Computed values

1. rhombohedral NaLiZrMoO$_{6}$ (R3, No. 146): PBE (remark: doubtful) orientationally averaged effective hole mass (harmonic average) 3.212 mₑ
2. tetragonal SrMgSe$_{2}$ (P4/mmm, No. 123): revTPSS orientationally averaged effective hole mass (harmonic average) 0.347 mₑ